First-principles data

Task: estimate the BLYP result for neutral antisite bismuth on the yttrium sublattice in orthorhombic Y2BiSbO8 (space group Cmmm, no. 65) (24-atom cell, from the pure elements) (remark: doubtful: it includes the strain energy of another functional's geometry).
Answer: energy of formation 7.1 eV